Simulation summary

Formula, System, Functional, Remark, (-1/-2) charge transition level above the a-Si3N4 VBM [eV]
O vacancy near the interface of SiO2 on Si3N4 (model 2), "within a-SiO2, 0.6 Å beyond interface 1, first shell of 2 Si", TASK, one site in one model; one charge is only metastable; the same calculation in HSE06 missed its lab check, 4.58